Computed values

InP (F-43m, #216), ordered As-for-P substitution (1 per 8 P sites), electrically neutral F-43m cell of In8P7As, tensile test along [111], fully relaxed apart from the imposed strain / r²SCAN / strain energy (at 1% tensile strain) 0.9 meV/atom / strain energy (at 2.5% tensile strain) 5.5 meV/atom / strain energy (at 5% tensile strain) 21.7 meV/atom / strain energy (at 7.5% tensile strain) 47.7 meV/atom / strain energy (at 10% tensile strain) 82.3 meV/atom / strain energy (at 12.5% tensile strain) 123.6 meV/atom
initially bare hexagonal La2O3(0001), after adsorbing 11.6 HCl per nm², reaction HCl(g) → HCl(surface, split or whole), 1.20 nm² cell / RPBE//r2SCAN+rVV10 (remark: not checked against measurements; a rebuilt layer, which a real surface needn't reach) / mean reaction energy (from zero up to this coverage) -1.43 eV / mean reaction energy (from 7.5 per nm² up to this coverage) -1.04 eV
GaP, (Cd_Ga + Cd_Ga) complex, charge -1, spin 1/2, about C2v symmetry, nucleus: Cd with 4 P at 2.48 to 2.52 Å, part of the defect, 2.52 Å from the atom with the most spin, mean of 2 alike / DD-PBE0 on HSE06 geometries (remark: the isotropic part lacks core polarization) / isotropic ¹¹¹Cd hyperfine coupling a 97.3 MHz / axial ¹¹¹Cd hyperfine coupling b (A∥ = a + 2b) -23.7 MHz
InAl3P4 (P-43m, #215), Cu_In center, ordered phase of the alloy / r2SCAN with HSE06 band edges (remark: less sure for a partly filled d or f shell; the host's gap may be too narrow; this method missed its lab check) / transition level above valence band (+1/0) 0.20 eV / transition level below conduction band (+1/0) 2.20 eV / transition level above valence band (0/-1) 0.82 eV / transition level below conduction band (0/-1) 1.58 eV / transition level above valence band (-1/-2) 1.33 eV / transition level below conduction band (-1/-2) 1.07 eV
the reaction Ti(N(CH3)2)2Cl2* → Ti(N(CH3)2)2Cl* + Cl* on Al-terminated Al3Ti(110) precovered with 2.9 N(CH3)2 per nm², 1.4 nm² cell / rev-vdW-DF2 (remark: the barrier may be too high, as the path starts above the reactants' lowest state; the program warned about an electronic state; the layer rearranges into a higher form than its reference, and a lower one may exist) / Ti-Cl distance in the transition state (breaking bond) 3.25 Å / magnitude of the transition state's imaginary frequency (rigid slab) 97 cm-1 / net Bader charge on the adsorbate in the transition state -1.86 e / zero-point correction to the forward barrier 0.04 eV
hydroxylated m-HfO2(-111) with terminal and bridging OH coverages of 2.3 and 2.3 nm⁻², C atom (bonded to 3 H and C; one of 2 alike) of intact adsorbed Hf(MeCp)2Me(OMe), θ = 0.76 nm⁻² / r2SCAN ΔSCF on r2SCAN+rVV10 geometries (remark: not checked against measurements) / initial-state part of the C 1s shift (relative to C bonded to 3 H and C in gaseous Hf(MeCp)2Me(OMe)) 0.40 eV
H2O2 adsorbed on Ir(111) precovered with 1.9 (Cp) per nm², 1.61 nm² cell / optB88-vdW//rev-vdW-DF2 (remark: the same calculation in rev-vdW-DF2 missed its lab check on clean surfaces; the layer has a lower arrangement that the search missed; the clean surface's cell may differ in width) / change in adsorption energy from the clean surface (positive if weaker) -0.03 eV
α-cristobalite SiO2(101) with single silanols (one OH per surface Si) at 4.9 per nm², reaction O-VOCl2* + NH3 → O-VOCl(NH2)* + HCl (co-reactant's ligand exchange; following O-H* + VOCl3 → O-VOCl2* + HCl; the grafted V is bonded to one O of the surface), periodic surface cell, 1.63 nm² / r2SCAN+rVV10 / length of the new V-N bond in the product 1.83 Å / length of the new H-O bond in the product 0.97 Å
gas-phase dissociation Nb(O)HEt2⁺ (rearranged) → Nb(O)HEt + C2H5⁺ / ωB97M-V//ωB97X-D3(BJ) (remark: not checked against measurements) / dissociation energy at 0 K 3.74 eV
MgZnO2 in space group Pmc2₁ with 3.12% Ga substitution on the Zn sublattice, 6.6×10²⁰ cm⁻³, ordered alloy phase, periodic dopants in the neutral charge state, undoped r2SCAN lattice vectors, spin-orbit effects omitted / TASK on r2SCAN geometries (remark: not checked against measurements) / Fermi level above the conduction band edge 0.685 eV
bare Mo(110), band of the symmetric Mo-C stretch of C bonded to three Mo, O and Ru (mixed with the antisymmetric Ru-C stretch of C bonded to three Mo, O and Ru; the lower in wavenumber of 2 such; one mode per cell) at the reacting site after the step Ru(dmbd)(CO)3 → Ru(dmbd)(CO)2* + CO* (dmbd = 2,3-dimethylbutadiene), 1.1 nm² cell / r2SCAN+rVV10 (remark: such values missed their lab check in r2SCAN+rVV10; the product may have lower forms) / harmonic wavenumber 541 cm-1 / harmonic wavenumber with D in place of H 541 cm-1
amorphous gallium zinc oxide with an atomic Ga:Zn ratio of 2:1, Ga atom (bonded to 4 O; 1.71 Å from the defect) at an O vacancy (charge +2; the missing O was bonded to 3 Ga; nearest metals Ga at 1.7 Å, Ga at 1.9 Å, Ga at 2.5 Å, Ga at 3.3 Å and Zn at 3.3 Å) / HSE06 on r2SCAN geometries (remark: such values missed their lab check; a learned potential made the glass; includes a lasting rearrangement of the glass) / quadrupole coupling C_Q of ⁷¹Ga 18.0 MHz
Zn_6 on the Ru(0001) surface with θ_H = 1 ML in fcc hollows, prior to any reaction with the substrate / RPBE (remark: the same calculation in r2SCAN+rVV10 missed its lab check; a larger cell may hold a lower, longer shape; rests on an intact structure that is metastable against reacting with the surface) / energy of the heaped or upright form less the flat-lying form 0.06 eV
O at an interstitial site in amorphous In-Ga oxide (In:Ga = 1:2 at. ratio) / DD-PBE0 (remark: a learned potential made the glass; not checked against measurements; it may sooner change its charge at some sites; a lower hop is often missed) / standard deviation over sites of the lowest single-hop barrier (charge -2, the spare oxide ion moves on) 0.32 eV
Zr adatom on Ag(100) / r2SCAN+rVV10 / distance to the nearest Ag atom (at its lowest site) 2.77 Å / height above the clean surface's outermost atom (at its lowest site) 1.75 Å / Bader charge (at its lowest site) 1.07 e / magnitude of its Hirshfeld spin moment (at its lowest site) 1.62 μB
C-type Y2O3, Fe_Y center, charge -2, spin 3/2, on the Y site with 6 O at a mean 2.28 Å, about C1 symmetry, nucleus: O with 4 Y at 2.23 to 2.29 Å, 3.57 Å from the atom with the most spin / PBEsol on HSE06 geometries / isotropic ¹⁷O hyperfine coupling a 1.49 MHz / axial ¹⁷O hyperfine coupling b (A∥ = a + 2b) 0.13 MHz / quadrupole coupling eQVzz/h of ¹⁷O -0.74 MHz / net spin on the atom (in its Voronoi cell) -0.017 electrons
am-InGaZnO4, Zn atom (with a share of the trapped electrons; neighbours O at 1.92, 1.99 and 2.04 Å; nearest metal Zn at 2.47 Å; 1.81 Å from the defect) at an O vacancy with one H 2.7 Å away (charge -1; as H on metal; the missing O was bonded to 1 In and 2 Zn; the metals nearest to the vacant site are Zn at 1.2 Å, Zn at 1.8 Å, In at 2.3 Å, Ga at 2.9 Å and Ga at 2.9 Å) / HSE06 on r2SCAN geometries (remark: such values missed their lab check; a learned potential made the glass; metals trap two of the electrons, and in HSE06 such forms are almost never as stable as charge +1) / quadrupole coupling C_Q of ⁶⁷Zn -15.1 MHz / field-gradient asymmetry η 0.47
SiH2Cl2 adsorbed on Rh(100) / detailed balance with unit sticking on r2SCAN+rVV10//rev-vdW-DF2 (remark: the same calculation in rev-vdW-DF2 missed its lab check on binding energies; some starts fell apart, so it may be short-lived) / log10 of the desorption rate constant in s⁻¹ (200 °C) 7.1 / log10 of the desorption rate constant in s⁻¹ (300 °C) 8.6 / log10 of the desorption rate constant in s⁻¹ (400 °C) 9.6
a single In adatom on bare Ge(100), with buckled dimers (p(2×2)), unreacted with the surface / r2SCAN+rVV10 (remark: this method missed its lab check) / binding energy against the free atom (positive if bound) 2.53 eV
Pt, (Pd_Pt + v_Pt) complex, minimum-energy geometry along the jump path / GGA-PBEsol (remark: a rival form or path lies close; this method missed its lab check) / lowest principal value of the elastic dipole (positive if it expands the crystal) -13.2 eV / middle principal value of the elastic dipole (positive if it expands the crystal) -13.2 eV / highest principal value of the elastic dipole (positive if it expands the crystal) -13.1 eV
Ni3Si (Pm-3m), Ge migration by the vacancy mechanism, starting from Ge on Ni's site and a vacancy of Ni, whose lowest pair has Ge moved to Si's site / RPBE on r2SCAN geometries (remark: not checked against measurements; the host rearranges differently round the pair and the lone vacancy) / solute-vacancy binding energy (positive if they attract) 0.34 eV
reaction of adsorbed Al(CH3)3 with adsorbed CuCl to form adsorbed Al(CH3)3Cl and an adsorbed copper atom on Al/Cu-terminated η2-CuAl(001), with cell axes ordered b < c < a / RPBE//rev-vdW-DF2 (remark: this method puts whole depositions too far uphill) / reaction energy (each species adsorbed separately) 0.33 eV
freestanding Hf0.5Zr0.5O2 membrane with (101) faces and 6 cation layers, derived from the tetragonal P42/nmc polymorph, hkl for a, b, c = 3.6, 3.6, 5.2 Å, Hf and Zr on alternating planes, no adsorbates, 1 Ba_Hf and 1 V_O in each 45 Å² surface cell, dopants in the first subsurface cation layer / r2SCAN on r2SCAN+rVV10 geometries (remark: not checked against measurements; the doped film is only metastable) / solution energy (taking up rock-salt BaO and giving off monoclinic HfO2) -0.057 eV per Ba / change on doping in the vacuum-level step (face near the dopants minus far face) -0.65 eV
GaAs, (Zn_Ga + v_As) complex, charge +2, atom: Zn with 3 As at 2.38 Å, part of the defect / HSE06 ΔSCF on r2SCAN geometries (remark: such values missed their lab check, which had only other elements; one k-point can split like atoms by about 0.3 eV) / core-level Zn 2p binding-energy shift (relative to Zn on Ga's site at charge -1) 1.26 eV
monoclinic ZrO2 (P21/c), Ge on Zr's site next to Ge on Zr's site, charge +1, spin 1/2, about Ci symmetry, nucleus: Zr with 7 O at 2.05 to 2.30 Å, 4.52 Å from the atom with the most spin, mean of 2 alike / PBEsol on HSE06 geometries (remark: the isotropic part lacks core polarization) / axial ⁹¹Zr hyperfine coupling b (A∥ = a + 2b) -0.25 MHz
SiC (P63mc), cleavage on the (10-10) plane, 6H polytype, a cut that shares one atomic plane's atoms between the two sides, with Si and C outermost on both sides / r²SCAN (remark: this cut was chosen for its relaxed work, and a flat one may break fewer bonds; on a k-mesh that may miss the band edges) / theoretical band gap (at a rigid opening of 0.15 Å) 2.36 eV / theoretical band gap (at a rigid opening of 0.3 Å) 2.26 eV / theoretical band gap (at a rigid opening of 0.45 Å) 2.07 eV / theoretical band gap (at a rigid opening of 0.54 Å) 1.90 eV / theoretical band gap (at a rigid opening of 0.6 Å) 1.77 eV / theoretical band gap (at a rigid opening of 0.8 Å) 1.34 eV
HfZrO4 (Cmmm), Pt on Hf's site, with the pure elements as reservoirs / r2SCAN with HSE06 band edges (remark: not checked against measurements) / formation energy with Fermi level in mid gap 9.89 eV / most stable charge with Fermi level in mid gap 0.00 e
alpha-Al2O3, (C_O + Ge_Al) complex, charge 0, spin 1/2, about C1 symmetry, nucleus: O with 3 Al at 1.87 to 1.99 Å and 1 Ge at 2.03 Å, 2.76 Å from the atom with the most spin / HSE / net p spin on the atom (in its PAW sphere) 0.014 electrons
Si, (S_Si + Sn_Si) complex, charge +1, spin 1/2, about C3v symmetry, nucleus: Si with 4 Si at 2.35 to 2.36 Å, 8.12 Å from the atom with the most spin, mean of 3 alike / PBEsol on HSE06 geometries (remark: probably depends on the cell's size) / net spin on the atom (in its Voronoi cell) 0.004 electrons
C2H2 adsorbed on the Al-terminated Ni2Al3(10-11) surface / rev-vdW-DF2 (remark: this method missed its lab check) / adsorption energy (negative if bound) -2.91 eV / formation energy (against CH4(g) and H2(g)) 1.60 eV
clean cubic TaN(100) in a distorted geometry, surface Ta atom (bonded to 5 N, and to C of the adsorbate; 0.5 Å below the adsorbate-free surface's top heavy atom; one of 2 alike) beside intact adsorbed C2H4, θ = 0.65 nm⁻² / r2SCAN ΔSCF on r2SCAN+rVV10 geometries (remark: its lab check passed, but had no case like this; the thin slab distorts; the surface is metastable, as it has a lower form; the slab is probably too thin, so it may be 0.4 eV off) / core-level Ta 4f7/2 binding-energy shift (relative to the substrate's own line) -0.36 eV / initial-state part of the Ta 4f7/2 shift (relative to the substrate's own line) -0.48 eV / final-state (screening) part of the Ta 4f7/2 shift (relative to the substrate's own line) 0.12 eV
MFM capacitor at 0 V (ferroelectric: Pca21 Hf0.5Zr0.5O2 (001), both electrodes: Si-terminated CoSi2 (001)), 8 cation planes thick, ordered alloy, fluorite-type CoSi2 strained to fit the film, abrupt single-domain model, polarization counted from cubic fluorite, with 1/2 O added and 1/2 H added for each outermost cation at its top interface, polarized toward the top interface / TASK on r2SCAN+rVV10 geometries (remark: the same calculation in HSE06 missed its lab check; the electrode is strained by up to 5.1%; an electrode reconstructed; electrons in the film probably pin an interface's barrier) / electron barrier (interface that the polarization points away from) 1.72 eV / electron barrier (interface that the polarization points toward) 0.48 eV / hole barrier (interface that the polarization points away from) 3.59 eV / hole barrier (interface that the polarization points toward) 4.83 eV